Simulation summary

r²SCAN+SOC run on C1 N3 V1 W3 (Amm2, orthorhombic) finished: density of states within about 0.2 eV of the Fermi level = 0.397 states/eV per atom
r²SCAN+SOC run on Lu1 O2 (P-1, triclinic) finished: density of states within about 0.2 eV of the Fermi level = 0.501 states/eV per atom
PBEsol+U+SOC run on Fr2MoOI5 (I4mm), -3% uniaxial strain along [110] (remark: not the ground state) finished: largest spin moment on one atom = 1.045 μB, largest orbital moment on one atom, in size = 0.121 μB
r²SCAN+D3(BJ)-ATM+SOC run on Cu1 Ir1 Zr1 (Cmcm, orthorhombic) finished: density of states within about 0.2 eV of the Fermi level = 0.542 states/eV per atom